1. non-crystalline In–Ga–Zn oxide with [In]:[Ga]:[Zn] = 1:3:2, O atom (bonded to 1 In, 2 Ga and 1 Zn; 2.83 Å from the defect) at an O vacancy holding one H (charge -1; as H on metal; the missing O was bonded to 3 Ga and 1 Zn; nearest metals Ga at 2.0 Å, Ga at 2.2 Å, Ga at 2.4 Å, Zn at 2.4 Å and Ga at 3.0 Å): r2SCAN (remark: such values missed their lab check; a learned potential made the glass; it may ionize in a larger cell; metals trap two of the electrons, and in HSE06 such forms are almost never as stable as charge +1; includes a lasting rearrangement of the glass) ¹⁷O C_Q 1.49 MHz, quadrupolar asymmetry parameter ηQ 0.25
2. fluorinated wurtzite ZnO(10-10), with 11.9 F per nm², ligand transfer F* + SiHCl(CH3)2 → Cl* + SiHF(CH3)2, which hands Cl to a top Zn atom (originally bonded to 4 F and 1 O), 1.34 nm² cell: transition-state theory on ωB97M-V//r²SCAN+rVV10 (remark: r2SCAN+rVV10 missed its lab check on barriers; a lower path may exist; the surface is metastable, as it has a lower form) log10 of the reaction rate per free site (s⁻¹) from the gas at 1 Torr and 150 °C 0.8, log10 of the reaction rate per free site (s⁻¹) from the gas at 1 Torr and 250 °C 0.8, log10 of the reaction rate per free site (s⁻¹) from the gas at 1 Torr and 350 °C 0.8, lg(k/s⁻¹) at 150 °C, reactant already adsorbed 6.0, lg(k/s⁻¹) at 250 °C, reactant already adsorbed 7.2, lg(k/s⁻¹) at 350 °C, reactant already adsorbed 8.0
3. β-silicon nitride, substitutional C impurity at the N site (C_N), 3-fold Si-coordinated N site, mean distance 1.73 Å, total magnetic moment 1 μB for q = 0 and 0 μB for q = -1, metastable configuration for q = -1: HISS (remark: such values missed their lab check) spectral width of the emission at T = 0 K (e⁻ capture, initial q = 0) 0.68 eV, free-to-bound emission linewidth at 0 K (hole capture in charge state -1) 0.67 eV
4. aluminum (space group Fm-3m), Zn replacing Al at the coherent twin interface with (111) twin plane: r²SCAN (VASP) (remark: not checked against measurements) E_seg at the site nearest the fault plane, negative for binding -0.002 eV, segregation energy at the lowest-energy site near the fault (negative = bound) -0.007 eV
5. gas-phase reaction In(OiPr) → In(OH) + propene: transition-state theory on ωB97M(2)//PBE0-D3(BJ) (remark: not checked against measurements) decadic logarithm of k∞ in s⁻¹ at a temperature of 200 °C -15.7, decadic logarithm of k∞ in s⁻¹ at a temperature of 300 °C -10.6, decadic logarithm of k∞ in s⁻¹ at a temperature of 400 °C -7.0
6. rhodium aluminide (space group Pm-3m), random distribution of Rh on the Al sublattice, 2.8 defects per 100 lattice sites, i.e. 6% of the Al sublattice: PBEsol mass per unit volume 8.44 g/cm3, relative volume difference from the pristine crystal with the same number of sites (uncertain by 0.5 percentage points or more) 0.7 %
7. dipolar dissociation (DD) channel e⁻ + GaHBr2 → H⁻ + [GaBr2]⁺ + e⁻ (gas phase): r²SCAN-D4//ωB97X-D3(BJ) (remark: not checked against measurements) minimum energy thermochemically required for the reaction at 0 K 10.33 eV
8. gaseous triisopropoxoaluminium (Al(OiPr)3), C atom (bonded to 3 H and C; one of 6 alike), gas phase, single molecule: r²SCAN on r²SCAN+rVV10 geometries net Bader charge of the carbon atom in the ground state 0.04 e, Q_Bader of C (final state, incl. core-hole charge) -1.13 e
9. interstitial hydrogen in amorphous gallium zinc oxide (Ga:Zn = 1:1), sample-averaged value: HSE06 (relaxed in HSE06) (remark: a learned potential made the glass; not checked against measurements; the RPA puts such levels lower in energy) energy below the CB edge at which the formation energies of the most stable +1 site and the most stable -1 site cross (hydride only for charge -1) -0.22 eV, (+1/-1) charge transition level below the conduction band minimum, between the most stable site of each charge state -0.18 eV
10. non-crystalline In–Ga–Zn oxide with [In]:[Ga]:[Zn] = 1:4:1, Ga atom (neighbours O at 1.82, 1.83 and 1.91 Å; nearest metal Ga at 3.07 Å; 1.82 Å from the defect) with the most spin in its sphere at an O vacancy (charge +1; the missing O was bonded to 1 Ga and 2 Zn; nearest metals Ga at 1.8 Å, Zn at 2.0 Å, Zn at 2.3 Å, Ga at 3.2 Å and Ga at 3.5 Å): r2SCAN (remark: not checked against measurements; a learned potential made the glass; this method's Ga and In couplings were 30 to 70% too small in two measured radicals; the isotropic part lacks core polarization; this form is never the stable one in HSE06) ⁶⁹Ga isotropic HFC constant 1941 MHz, principal hyperfine parameter Aii(⁶⁹Ga), smallest by absolute value 1876 MHz, ⁶⁹Ga hyperfine principal value (intermediate in magnitude) 1878 MHz, largest-magnitude principal component of the gallium-69 hyperfine interaction 2068 MHz
11. self-supporting (100)-cut sheet of tetragonal anatase (I41/amd) TiO2 made up of 8 layers of cations, double-sided adsorption, 4 HF per side per (2×1) cell of 72 Å²: LDA on r²SCAN+rVV10 geometries (remark: not checked against measurements; sensitive to the arrangement of H) abs. face-to-face vacuum-level offset 0.00 eV
12. reaction of H3PO4(aq) with the low-k SiOCH model cluster Si(OH)3-CH3 that cleaves the Si–C bond, microsolvated by 3 additional H2O, c(etchant) = 1 mol/L, dissociative path: r²SCAN-D4/SMD//B3LYP-D4 (remark: this method missed its lab check; the change with temperature is unreliable) log10 of the Eyring rate constant per bond (s⁻¹) at 80 °C and 1 M etchant -10.8, log10 of the Eyring rate constant per bond (s⁻¹) at 160 °C and 1 M etchant -8.4
13. Rh(111) with adsorbed RhH(PF3)2: RPBE//rev-vdW-DF2 (remark: the same calculation in rev-vdW-DF2 missed its lab check; a bond is so stretched that an adsorbate may be little more than its pieces; a ligand is bound by another atom than usual) ΔEf [Rh(s), HF(g), PH3(g), H2(g) reference] -3.40 eV
14. tetragonal (P4mm) PbTiO3(001) sandwiched between short-circuited Pt(001) electrodes, 17 cation planes thick, ending in PbO, fcc Pt strained to fit the film, abrupt single-domain model, with Sr in place of all the outermost cations at its top interface, polarized toward the top interface: PBEsol with a finer k-mesh on r²SCAN+rVV10 geometries (remark: the same calculation in HSE06 missed its lab check; carriers spilled into the film in r2SCAN+rVV10, so barriers and fields reflect a pinned band edge, not the interface) electron barrier height for polarization directed away from the interface 0.98 eV, n-type SBH (polarization into the interface) -0.21 eV, p-type Schottky barrier with polarisation pointing away from the interface 0.65 eV, Φp (P pointing toward the interface) 1.85 eV
15. free-standing (001) slab of polar orthorhombic (Pca21) ZrO2 with 6 cation layers, substitutional N (positive side) and F (negative side) on O sites, 1 of each per 27 Å², polar c-axis: r²SCAN+rVV10 (remark: not checked against measurements) mean bond length of N bound to 4 cations (inside the film) 2.12 Å, mean Bader charge of N bound to 4 cations (inside the film) -1.66 e
16. GeSi3 (space group P-4m2), substitutional Gd impurity at the Si site (Gd_Si), at the 2g position of the ordered alloy, a site surrounded by 2 Si and 2 Ge atoms at 2.38 Å on average: DD-RSH-CAM (remark: a charge may not be stable; this method missed its lab check; 4f levels left out) (+/0) donor level above the valence band 0.21 eV, (+/0) donor level below the conduction band 0.69 eV, (0/-) acceptor level above the valence band 0.41 eV, (0/-) acceptor level below the conduction band 0.49 eV
17. reaction 2 CoH(PF3)4(g) + 9 Al(CH3)3(g) + 7/2 H2(g) → Co2Al9(s) + 8 PF3(g) + 18 CH3(g) + 9 CH4(g): rev-vdW-DF2 (remark: this method missed its lab check, putting depositions too far uphill) electronic energy change of the reaction, ΔE 26.69 eV, ΔG_rxn (200 °C, each gas at 1 bar) 12.79 eV, ΔG_rxn (300 °C, each gas at 1 bar) 10.17 eV, ΔG_rxn (400 °C, each gas at 1 bar) 7.62 eV
18. α-quartz silica, vacancy-Al pair (V_O–Al_Si), charge 0, spin 1/2, about C1 symmetry, nucleus: Si with 3 O at 1.60 to 1.61 Å, with the most spin: PBEsol on HSE06 geometries (remark: this charge is never the stable one; the isotropic part lacks core polarization) isotropic HFCC of ²⁹Si -694 MHz, anisotropic ²⁹Si hyperfine constant b (A∥ = a + 2b) -41.3 MHz
19. non-crystalline In–Ga–Zn oxide with [In]:[Ga]:[Zn] = 4:1:1, In atom (bonded to 5 O at 2.08 to 2.24 Å), defect-free quenched configuration #1: HSE06 on r²SCAN geometries (remark: such values missed their lab check, which had only other elements; a learned potential made the glass) indium-115 quadrupolar coupling C_Q 296 MHz
20. t-phase HfO2 (P42/nmc) with 6.25% Ca (cation-site basis) and 3.12% compensating O vacancies (O-site basis), 0% biaxial strain relative to the polar phase's (001) plane, lowest-energy orientation for this phase, one Hf30Ca2O62 SQS cell: r2SCAN (remark: the same calculation in r2SCAN+rVV10 missed its lab check; the tetragonal cell is distorted, and is tetragonal only on average) mean static relative permittivity at constant strain 26.9, strain-clamped static relative permittivity normal to the film, fourfold axis perpendicular to the film normal 28.1, lowest principal low-frequency permittivity at constant strain, electronic plus ionic 23.0, ε2^S (static, ε1^S ≤ ε2^S ≤ ε3^S, principal values) 27.4, largest eigenvalue of the static dielectric tensor at fixed strain 30.4
21. pristine copper (111) surface, one impact of a neutral 15 eV Ar atom, incidence: normal, aim offset: 0.1 Å from the highest Cu, impact parameters: 0.10 Å (Cu, top) and 1.36 Å (Cu, 2.1 Å below top), slab: 0 K, frame: max. force on projectile: r²SCAN molecular dynamics (remark: one trajectory, not a mean) force acting on the projectile 40.7 eV/Å, distance between the projectile and the nearest Cu atom 1.50 Å, depth z of the projectile (z = 0 at the topmost host atom, z > 0 below) -1.37 Å, projectile KE 1.26 eV
22. [Cd(C2H4NO2)(H2O)4]+ in aqueous media, octahedral, singlet, ligand bound by 1 amine N and 1 carboxyl O; ligand, in any protonation state: glycinate: ωB97M-V/SMD//B3LYP-D4 with no outer waters ε_HOMO -9.904 eV, LUMO level (possibly a diffuse orbital) 0.386 eV, solvation energy ΔE_solv in implicit solvent -450.5 kJ/mol, μ (center-of-mass origin) 20.94 D
23. H-covered Ge(111), reaction SiH4(g) + H* → SiH3* + H2(g) (exchange with a surface group; the molecule's Si atom gives one of its own H atoms to the leaving group, and takes the surface's) at a surface Ge atom, 1.25 nm² cell: rev-vdW-DF2//r²SCAN+rVV10 (remark: not checked against measurements) adsorption energy prior to reaction, negative for binding -0.14 eV, reaction energy ΔE, separated reactants → separated products -0.33 eV, energy change from separated reactants to products still adsorbed on the surface -0.37 eV, energy cost of desorbing the gaseous product from the surface 0.04 eV
24. a-Al2O3 with a surface OH coverage of 7.2 per nm², reaction MoOF4 → MoOF3* + F* at a full inhibitor layer of bis(dimethylamino)dimethylsilane (bound by SiMe2(NMe2)2 + H* → SiC4H12N* + C2H7N; 1.8 per nm²), cell footprint 1.11 nm², gas pressure set to 10 Pa: transition-state theory on rev-vdW-DF2//r²SCAN+rVV10 (remark: not checked against measurements; from a constrained structure, not a true saddle; one patch of a glass that a learned potential made; the slab has a lower form; the top may be a constrained point on the way into the layer; with estimated vibrations) log10 of the first-order rate constant for reaction of the adsorbed species, in s⁻¹, at 400 °C 5.5
25. amorphous In-Ga-Zn oxide (In:Ga:Zn = 4:2:3), In atom (neighbours O at 2.08, 2.13, 2.14, 2.16 and 2.18 Å; nearest metal In at 3.24 Å; 2.47 Å from the defect) at an O vacancy (charge +2; the missing O was bonded to 1 In, 1 Ga and 2 Zn; nearest metals Zn at 2.1 Å, In at 2.5 Å, Ga at 2.6 Å, Zn at 2.7 Å and Zn at 3.5 Å): r²SCAN ΔSCF (remark: not checked against measurements; a learned potential made the glass; includes a lasting rearrangement of the glass; without the cell's charged background, about 0.2 eV higher per unit of positive charge) In 3d core-level binding energy shift relative to the In average in the defect-free film 0.36 eV
26. silicon, Sn–vacancy pair (V_Si–Sn_Si), total magnetic moment 1 μB for q = +1 and 2 μB for q = 0: r²SCAN + one-dimensional multiphonon theory with HSE06 coupling (remark: it has rearranged away from the named sites; the spin is unsure; depends on the cell's size; other routes probably dominate; such values missed their lab check badly, and real capture can be far faster) σp(T = 300 K) for direct multiphonon capture of a hole at a defect of charge 0 2.4e-15 cm²
27. the reaction SiClF3* → SiF3* + Cl* on Si-terminated tetragonal MoSi2(112): optB88-vdW//rev-vdW-DF2 (remark: not checked against measurements) surface reaction energy ΔE, each adsorbate in its own cell -1.21 eV
28. CF4 adsorbed on Ru(0001) precovered with 1 ML H in fcc hollows, molecular adsorption, coverage 0.99 nm⁻²: vdW-DF2 (remark: not checked against measurements) adsorption energy, negative when adsorption is favourable -0.18 eV
29. CoH(PF3)4* → CoH(PF3)3* + PF3* on Si-terminated CoSi2(111): rev-vdW-DF2 (remark: this method puts whole depositions too far uphill) surface reaction energy ΔE, each adsorbate in its own cell -1.40 eV
30. wurtzite AlN (space group P63mc), Ba on Al's site: r²SCAN with HSE06 band edges + a polaron self-interaction correction (remark: such peaks were too low in GaN; this method missed its lab check on levels) photoluminescence peak energy for radiative recombination of a conduction-band electron with the defect in charge state 0 2.99 eV
31. O vacancy in the vicinity of the a-In3GaZn2O8/a-Al2O3 interface, 2.1 Å into the amorphous Al2O3 from interface 2, total charge +2, reaction: H in the O vacancy + H on a nearby anion → the vacancy + H2: r2SCAN (remark: one path at one site in one model; the reactants have a lower arrangement; not checked against measurements) forward activation energy 0.70 eV, energy of the final state relative to the initial state 0.10 eV
32. a-InZnO (In:Zn = 1:3), Zn atom (bonded to 4 O; 2.60 Å from the defect) at interstitial H (charge -1; as H on metal; nearest metals Zn at 1.7 Å, Zn at 1.7 Å, Zn at 2.6 Å, Zn at 2.6 Å and Zn at 2.7 Å): r2SCAN (remark: such values missed their lab check; a learned potential made the glass; usually not the lowest form at this charge; the sign means little, as η is near 1) ⁶⁷Zn quadrupole coupling C_Q (eQV_zz/h) 18.9 MHz, quadrupolar asymmetry parameter ηQ 0.96